Simulation summary

Mo(110) (clean surface), ordered monolayer of the carboxylic acid C3H6O2 (R-COOH → RCOO* + ½ H2, R = ethyl), areal density 3.58 nm⁻², 1-molecule supercell / BEEF-vdW on rev-vdW-DF2 geometries (remark: not checked against measurements; a carboxylate has bent over, and binds through its carbon too) / reaction energy per molecule (from the uncoated surface and the gas, negative if favourable): -1.85 eV
HfSiO4 [I41/amd], N on O's site, charge 0, spin 1/2, about Cs symmetry, nucleus: O with 1 Si at 1.62 Å and 2 Hf at 2.11 to 2.26 Å, 2.81 Å from the atom with the most spin, mean of 2 alike / PBEsol on HSE06 geometries (remark: the sign means little, as η is near 1) / quadrupole coupling eQVzz/h of ¹⁷O: 2.37 MHz
EtSH adsorbed on bare amorphous InGaZnO4, coverage 0.86 per nm², reacted: split into C2H5S (on Zn) and H (on O), 1 S-H bond opened / RPBE-D3//r2SCAN+rVV10 (remark: not checked against measurements; one small patch, and a learned potential made the glass; other products may be lower) / reactive adsorption energy from the gas (negative if exothermic): -2.00 eV
Ge(100)-p(2×2) + 6.3 N/nm², adsorbed on the bare buckled-dimer surface, in-plane supercell area: 1.28 nm2 / HSE06//r2SCAN+rVV10 (remark: a rebuilt layer, which a real surface needn't reach; r2SCAN+rVV10 missed its lab check on level shifts) / highest occupied level of the slab's upper half (relative to vacuum): -4.95 eV / lowest unoccupied level of the slab's upper half (relative to vacuum): -4.00 eV
interstitial O in a TiN(001)/a-ZrO₂/TiN(001) stack, in the electrode, 3.2 Å from interface 1, 8.6×10¹³ cm⁻² / HSE06 hybrid DFT (remark: one site in one model) / Bader charge of the O atom: -1.20 e
Pca2_1 HfO₂ (011) slab in vacuum (16 cation layers), bulk P ∥ c, clean slab, +/− faces set by P as cut / r2SCAN+rVV10 (remark: not checked against measurements; the film left that phase as it relaxed, and what it became depends on the search; the phase may yet survive in DFT; a lower form may have been missed) / mean bond length of O bound to 3 cations (at the polarization's positive face): 2.14 Å / mean Bader charge of O bound to 3 cations (at the polarization's positive face): -1.31 e
TaN [P-6m2, no. 187], one O atom captured by the N monovacancy, oxygen with 6 Ta and 8 N in its coordination shell / r2SCAN meta-GGA / vibrational energy ħω of O in the fixed host (lowest of three modes): 56 meV / vibrational energy ħω of O in the fixed host (middle of three modes): 58 meV / vibrational energy ħω of O in the fixed host (highest of three modes): 58 meV
AlN(10-10) slab, initially bare, with F surface coverage of 8.6 atoms per square nanometre, in-plane supercell area: 0.93 nm2 / rev-vdW-DF2//r2SCAN+rVV10 (remark: a rebuilt layer, which a real surface needn't reach) / shift of the vacuum level from the unmodified surface (against the potential deep in the slab): 1.66 eV
clean GaSb(110), reaction Zn (adatom) + Ga (top layer) → Zn (top layer) + Ga (adatom) (an adatom's exchange into the top layer), 1.58 nm² cell / RPBE//r2SCAN+rVV10 (remark: not checked against measurements) / activation barrier: 0.83 eV / reverse barrier: 0.64 eV
amorphous organosilicate dielectric (SiCOH) averaging 0.67 methyl groups per silicon atom (simulated as Si₂₇C₁₈O₄₅H₅₄), one H2O molecule, single-cell bottleneck, center-to-nearest-atom distance 1.61 Å in the pristine glass, closest approach 2.07 Å between H and O, evaluated at the transition state / r2SCAN+rVV10 (remark: the glass is a bond-switching model; a lower path may be missing) / Bader charge of the molecule: -0.01 e / longest bond length in the molecule: 0.971 Å / largest displacement of an atom of the glass: 1.06 Å / strain energy of the glass: 0.16 eV
5-layer stack of InSe in AbbA CaaC AbbA CaaC AbbA stacking, atomic planes listed from the bottom, A/B/C for anions and a/b/c for cations / r2SCAN+rVV10 (remark: not checked against measurements) / valence band maximum relative to the vacuum above (at 0.07 of the way from Γ to K): -5.673 eV / share of the valence band maximum on layer 1 from the bottom: 10 % / share of the valence band maximum on layer 2 from the bottom: 25 % / share of the valence band maximum on layer 3 from the bottom: 31 % / share of the valence band maximum on layer 4 from the bottom: 25 % / share of the valence band maximum on layer 5 from the bottom: 10 %
gaseous IrF2(OH)⁻, doublet, anion of: difluoro(hydroxo)iridium / ωB97X-D3(BJ) / shortest Ir-F distance (center to ligand): 1.935 Å / longest Ir-F distance (center to ligand): 1.959 Å / Ir-O distance: 1.944 Å / F-Ir-F angle: 173 degrees / smallest F-Ir-O angle: 82 degrees / largest F-Ir-O angle: 105 degrees